DFT results

Q: What does PBEsol+DMFT give for VRe [Pm-3m]?
A: The largest lasting moment of a d shell in the paramagnet is 0.075 μB, the largest instantaneous moment of a d shell is 1.755 μB and the mass enhancement of the quasiparticles is 1.084.

Task: estimate the B1WC result for TiZnSc₂O₆ [R3̄, no. 148].
Answer: computed smallest direct gap 4.580 eV